We ran DFT (PBEsol) on Mn4FeNi3 in Pmmm (-1% uniaxial strain along [010]) and found that its volume is 11.5 Å³ per atom.